Task: estimate the scalar-relativistic PBE0 result for an isolated neutral Kr–I atom pair (state: lowest found, energy reference: free atoms) (remark: not checked against measurements).
Answer: V(r = 1.3 Å) 81.74 eV, V(r = 1.4 Å) 57.29 eV, V(r = 1.5 Å) 40.36 eV, V(r = 1.6 Å) 28.70 eV, V(r = 1.8 Å) 14.94 eV and V(r = 2 Å) 7.725 eV

Q: What does rev-vdW-DF2 give for Al(iPr-amd)(C2H5)2 on the Al/Ni-terminated NiAl(110) surface (iPr-amd: N,N'-diisopropylacetamidinate) (remark: this method missed its lab check)?
A: The E_ads (negative if bound) is -0.94 eV and the E_form using solid Al and CH4, NH3 and H2 gases as references is 7.28 eV.

Q: What does r2SCAN meta-GGA give for Au_i in baddeleyite-type HfO2 (total magnetic moment 0 μB for q = +3 and 1 μB for q = +2) (remark: one charge is never the lowest (negative U); the host also self-traps holes; such barriers missed their lab check, and real ones can be far lower)?
A: The classical thermal barrier for hole capture from the 1D configuration-coordinate model, starting charge state +2 is 0.02 eV and the activation barrier for capture of a hole at charge +2, Marcus model is 0.01 eV.

Q: What does r²SCAN with semicore states give for an O atom (bonded to 4 In at 2.11 to 2.21 Å) in amorphous InGaZnO4 of low density (5.53 g/cm³) (defect-free, quenched sample 6) (remark: such values missed their lab check; a learned potential made the glass)?
A: The nuclear quadrupole coupling constant C_Q of ¹⁷O is 1.11 MHz.

Task: estimate the rev-vdW-DF2//r²SCAN+rVV10 result for the previously adsorbate-free (110) face of rutile-structure TiO2 in which 2 chlorine atoms take the place of each of 1.7 oxygen atoms per nm² (1.15 nm² supercell) (remark: a rebuilt layer, which a real surface needn't reach; sensitive to the slab's thickness).
Answer: change in the vacuum level from the unmodified surface, with potentials aligned deep in the slab 0.66 eV

Q: What does LAK on r²SCAN geometries give for an O atom (bonded to 3 In and 1 Zn at 2.03 to 2.41 Å) in amorphous In-Zn oxide (In:Zn = 1:1) (defect-free, quenched sample 1) (remark: such values missed their lab check; a learned potential made the glass)?
A: The nuclear quadrupole coupling constant C_Q of ¹⁷O is 3.68 MHz.

Task: estimate the ωB97M-V//ωB97X-D3(BJ) result for the gas-phase dissociation Pt(MeCp)Me3⁻ (rearranged) → Pt(MeCp)Me2 + CH3⁻ (remark: not checked against measurements).
Answer: dissociation energy at 0 K 2.40 eV

Q: What does rev-vdW-DF2 give for RuO(CH2CHCHCH2)* dissociation into RuO* and CH2CHCHCH2* on Ru(0001) (remark: this method missed its lab check)?
A: The ETS − EIS, with the adsorbed reactant as initial state is 0.64 eV.

Q: What does ωB97X-D3(BJ) give for gaseous In(NCO)3⁺ (doublet, cation of: tris(isocyanato)indium)?
A: The vibrational zero-point energy is 1.038 eV.

Task: estimate the ωB97M-V//ωB97X-D3(BJ) result for the gas-phase dissociative electron attachment e⁻ + nPrSH → CH2CH2SH + CH3⁻ (parent molecule: 1-propanethiol) (remark: not checked against measurements).
Answer: thermodynamic threshold energy at 0 K 3.71 eV

Q: What does PBEsol on HSE06 geometries give for C on O's site next to N on O's site in α-Al2O3 [R-3c] (charge +1, spin 1, about C1 symmetry, nucleus: Al with 5 O at 1.86 to 1.99 Å and 1 C at 2.02 Å, 2.02 Å from the atom with the most spin) (remark: the ground state is unsure; the isotropic part lacks core polarization)?
A: The isotropic component of the aluminum-27 hyperfine interaction is 64.9 MHz and the ²⁷Al dipolar hyperfine coupling b (A∥ = a_iso + 2b) is 6.88 MHz.

Task: estimate the HSE06 hybrid DFT result for Ge-doped wurtzite GaN with Ge on 6.25% of cation sites and charge-compensating vacancies on 2.08% of cation sites (relaxed lattice parameters and positions (zero stress), one Ga44Ge3N48 SQS, no configurational averaging) (remark: not checked against measurements).
Answer: piezoelectric coupling coefficient kt^2 1.7 %